Calculated properties

KFe(SeO4)2 (No. 12) | hybrid DFT (HSE06) | band gap narrowing due to parallel spin alignment (HSE06) 0.36 eV | HSE06 energy gap of the FM spin configuration 3.49 eV
potassium hexachloromanganate(IV) (K2MnCl6) (No. 225) | hybrid DFT (HSE06) | band gap narrowing due to parallel spin alignment (HSE06) 0.22 eV | HSE06 energy gap of the FM spin configuration 1.78 eV